With PBEsol+SOC, we obtain for BaMgSiSn₂ (I-4m2) (using the BaMgGaSn₂ cell parameters) a density of states within about 0.2 eV of the Fermi level of 0.316 states/eV per atom.

With vdW-DF3-opt1, we obtain for Au₂Pt₂Mo (P-3m1) ([1-100] axis strained uniaxially by -1%) a density of states within about 0.2 eV of the Fermi level of 0.861 states/eV per atom, an energy relative to the unstrained cell of 0.928 meV/atom and a uniaxial stress, positive in tension of -1.292 GPa.

Calculations on HfNi₂As₂ (P-3m1) with r2SCAN-L yield a density of states within about 0.2 eV of the Fermi level of 0.594 states/eV per atom.

Calculations on TiP-type zirconium monoarsenide (P6₃/mmc) (5 GPa) with optPBE-vdW yield a density of states within about 0.2 eV of the Fermi level of 0.321 states/eV per atom.

Calculations on Ag₂ScSr (P4/mmm) with TPSS (remark: doubtful: the average over energy may be far from the value at the Fermi level itself, and can even change the other way) yield a density of states within about 0.2 eV of the Fermi level of 0.831 states/eV per atom.

Calculations on Pd3Zn2Al (Cmmm) (on the lattice of Cu3Zn2Al) with HSE06 yield a density of states within about 0.2 eV of the Fermi level of 0.288 states/eV per atom.

With MS1, we obtain for Zr₂CSb (R-3m) a density of states within about 0.2 eV of the Fermi level of 0.548 states/eV per atom and a mean Fermi velocity of 5.377 10⁵ m/s.

With PBEsol, we obtain for Ir₂VMo (P4/mmm) (using the NbVIr₂ cell parameters) a density of states within about 0.2 eV of the Fermi level of 0.907 states/eV per atom, a mean Fermi velocity of 4.196 10⁵ m/s, a Drude plasma energy (mean over directions) of 6.797 eV, a Drude plasma energy (in the basal plane) of 7.290 eV, a Drude plasma energy (along c) of 5.683 eV and a resistivity times mean free path, ρλ (mean over directions) of 6.202 10⁻¹⁶ Ω m².

With HSE06, we obtain for TaHfVC₃ (Imm2) a density of states within about 0.2 eV of the Fermi level of 0.296 states/eV per atom.

With OFR2, we obtain for Au4SnSb (P4mm) a density of states within about 0.2 eV of the Fermi level of 0.344 states/eV per atom.

Calculations on In₂NAs (P3m1) ((10-10) biaxial strain, ε = +1.5%) with HSE06 yield a density of states within about 0.2 eV of the Fermi level of 0.127 states/eV per atom.

Calculations on Ir₂NbAlCa (I-4m2) with HSE06 yield a density of states within about 0.2 eV of the Fermi level of 0.616 states/eV per atom.